Simulation summary

Compound & Symmetry & Case & Theory & Remark & Result \\
\hline
BaRuSbO6 & P312 & neutral H interstitial, 27-atom cell, from the pure elements & DFT-PBEsol & - & E_form -0.79 eV \\
Ag2CuAl2 & R-3m & neutral Cu interstitial, 35-atom cell, from the pure elements & DFT-HSE06 & doubtful: it includes the strain energy of another functional's geometry & E_form 0.61 eV \\
CaIn2Pd4 & - & (100)-oriented film, ~8 Å thick, indexed on the ordered crystal's axes, outermost In replaced by Pb & DFT-r2SCAN & doubtful & DOS within ~0.2 eV of EF 0.572 states/eV per atom \\
O4WZn & - & (001)-oriented film, film thickness ca. 8 Å, Miller indices {101} referred to the underlying tetragonal lattice & GW (G₀W₀@r2SCAN) & - & computed electronic band gap 4.35 eV \\